We ran r2SCAN+U on cubic Cs2KMoF6 (cesium potassium molybdenum fluoride) [No. 225] and found that its computed bandgap energy is 4.49 eV.
We ran DFT-r2SCAN on orthorhombic Li2CrHO2 [No. 44] and found that its calculated density is 3.34 g/cm3 and its cohesive energy Ec is 4.18 eV per atom.